DFT results

YIn₃O₆ [#146]; PBEsol (remark: without LO-TO splitting); highest optical phonon frequency at Γ: 584 1/cm
Ga4InSb5 [Imm2]; r2SCAN (remark: without LO-TO splitting); highest optical phonon frequency at Γ: 219 1/cm
Tl₂MnCl₅Br [#107]; MACE-MPA-0 (machine-learned potential) (remark: without LO-TO splitting); highest optical phonon frequency at Γ: 309 1/cm
ZrIrBi [#216]; LDA (remark: without LO-TO splitting); highest optical phonon frequency at Γ: 187 1/cm
Sc₃Sb₂Se [#71], -2.4% uniaxial strain along [100]; r2SCAN (remark: without LO-TO splitting); highest optical phonon frequency at Γ: 245 1/cm
Hg₃Zn₂S₅ [#44]; r2SCAN (remark: without LO-TO splitting); highest optical phonon frequency at Γ: 311 1/cm
LaIr₅Al₂ [#139]; SG4 (remark: without LO-TO splitting); highest optical phonon frequency at Γ: 375 1/cm
Ir₄Fe [#166]; PBEsol (remark: without LO-TO splitting); highest optical phonon frequency at Γ: 285 1/cm